Calculated properties

CsK2RbI2Br2 [I-4m2] was studied in vdW-DF, where its mixing energy relative to CsRb3I2Br2 and CsK3I2Br2 in the I4/mmm structure equals -2.340 meV atom⁻¹.